ThCo9Si2 (I41/amd), neutral Co vacancy (10-fold site), 24-atom cell by r2SCAN meta-GGA => average outward movement of the atoms coordinating the defect site -0.020 angstrom, maximum host-atom displacement 0.106 angstrom